Cd2OS in P3m1, P = 1.5 GPa by DFT (LDA) (remark: without LO-TO splitting) => highest zone-center phonon 433 cm⁻¹